| Crystal | Symmetry | Method | Density [g/cm³] | Energy above competing phases [meV/atom] | Cohesive energy [eV/atom] |
|---|---|---|---|---|---|
| Ca$_2$Sn$_3$O$_8$ | C2/m | r²SCAN+rVV10 | 5.25 | 32 | 5.30 |